* Y2Sc2In3N7 (space group R3m, rhombohedral), neutral In vacancy defect (Vac_In) (site 1 of 3), 42 atoms/cell: WC (remark: doubtful: the moment doesn't fit the electron count, so bands are partly filled on this k-mesh) net spin moment of the cell 1.746 μB, largest spin moment on one atom 0.267 μB
* MgTe (space group F-43m), Br substituting for Te, 1 in 27: optPBE-vdW (remark: doubtful: the moment doesn't fit the electron count, so bands are partly filled on this k-mesh) net spin moment of the cell 0.747 μB, largest spin moment on one atom 0.014 μB
* A-site-ordered perovskite CaCu3Mn4O12, Bi on the Mn site (Bi_Mn), 1 of 8 replaced: DFT-r2SCAN (remark: doubtful: the moment doesn't fit the electron count, so bands are partly filled on this k-mesh) net spin moment of the cell 27.87 μB, largest spin moment on one atom 2.948 μB
* ordered Mg0.25Zn0.75O (space group Pmc21, orthorhombic), N on the O site (N_O) (site 1 of 4), 12.5% N substitution: BLYP (remark: doubtful: the moment doesn't fit the electron count, so bands are partly filled on this k-mesh) net spin moment of the cell 0.750 μB, largest spin moment on one atom 0.464 μB
* roquesite (CuInS2), Hf on the Cu site (Hf_Cu), 1 of 8 replaced: DFT-r2SCAN net spin moment of the cell 0.926 μB, largest spin moment on one atom 0.300 μB
* Bi3InO6 (space group R-3), Zn substituting for In (site 2 of 2), 1 in 4: DFT (LDA) net spin moment of the cell 0.981 μB, largest spin moment on one atom 0.073 μB
* CaMnF5 (space group C2/c), Bi substituting for Ca, 1 in 4: PBEsol+U (remark: not the ground state) net spin moment of the cell 17 μB, largest spin moment on one atom 4.144 μB
* CuInTe2 (space group I-42d, tetragonal), W on the In site (W_In), 1 of 8 replaced: DFT-r2SCAN net spin moment of the cell 1 μB, largest spin moment on one atom 0.747 μB
* Rb3OI (space group Pm-3m, cubic), Se on the I site (Se_I), 1 of 8 replaced: DFT-r2SCAN net spin moment of the cell 1 μB, largest spin moment on one atom 0.139 μB
* r-BN, O on the N site (O_N), 1 of 32 replaced: r2SCAN+rVV10 (remark: doubtful: the moment doesn't fit the electron count, so bands are partly filled on this k-mesh) net spin moment of the cell 0.705 μB, largest spin moment on one atom 0.027 μB
* Mg2Cd3ZnS6 (space group P3m1, trigonal), Ag on the Cd site (Ag_Cd) (site 1 of 3), 1 of 12 replaced: DFT-HSE06 (remark: doubtful) net spin moment of the cell 0.000 μB, largest spin moment on one atom 0.000 μB
* open-framework Si (Si24) (space group Cmcm, orthorhombic), Re substitutional (Re_Si) (site 2 of 3), 1 of 36 replaced: MS-B86bl net spin moment of the cell 0.996 μB, largest spin moment on one atom 0.729 μB